r2SCAN+rVV10 gives a Pca2_1 ZrO2 (011) slab in vacuum (10 cation layers) (polar c axis, bare surfaces, positive and negative faces defined by the polarization before relaxation) (remark: this method missed its lab check; the film left that phase as it relaxed, and what it became depends on the search) a percentage change from bulk in the separation of cation layers 1 and 2 (labelled from the positively polarised face) of -36.7 %, a percentage change from bulk in the separation of cation layers 2 and 3 (labelled from the positively polarised face) of 39.5 %, a percentage change from bulk in the separation of cation layers 3 and 4 (labelled from the positively polarised face) of -27.8 %, a percentage change from bulk in the separation of cation layers 4 and 5 (labelled from the positively polarised face) of 32.3 %, a percentage change from bulk in the separation of cation layers 5 and 6 (labelled from the positively polarised face) of -25.4 % and a percentage change from bulk in the separation of cation layers 6 and 7 (labelled from the positively polarised face) of 32.2 %.

r2SCAN+rVV10 gives a Pca2_1 HfO2 (011) slab in vacuum (8 cation layers) (polar axis ∥ c, 1×2 cell (74 Å²), F⁻ added on the (+) face and O→F substitution on the (−) face, 1 each per cell) (remark: not checked against measurements) a percentage change from bulk in the separation of cation layers 1 and 2 (labelled from the positively polarised face) of -26.9 %, a percentage change from bulk in the separation of cation layers 2 and 3 (labelled from the positively polarised face) of 19.0 %, a percentage change from bulk in the separation of cation layers 3 and 4 (labelled from the positively polarised face) of -7.6 %, a percentage change from bulk in the separation of cation layers 4 and 5 (labelled from the positively polarised face) of 5.2 %, a percentage change from bulk in the separation of cation layers 5 and 6 (labelled from the positively polarised face) of -1.5 % and a percentage change from bulk in the separation of cation layers 6 and 7 (labelled from the positively polarised face) of 9.1 %.

r2SCAN+rVV10 gives a freestanding Hf0.5Zr0.5O2 membrane with (101) faces and 5 cation layers, derived from the tetragonal P42/nmc polymorph (indexed with a = 3.6 Å, b = 3.6 Å, c = 5.2 Å, Hf and Zr on alternating planes, each surface with 1 × (2 F in place of one O) per 45 Å²) (remark: not checked against measurements) a cation interlayer relaxation Δd_1,2 vs. bulk (counted from the higher-E_vac surface) of 0.0 %, a cation interlayer relaxation Δd_2,3 vs. bulk (counted from the higher-E_vac surface) of 0.1 %, a cation interlayer relaxation Δd_3,4 vs. bulk (counted from the higher-E_vac surface) of 0.2 % and a cation interlayer relaxation Δd_4,5 vs. bulk (counted from the higher-E_vac surface) of -0.2 %.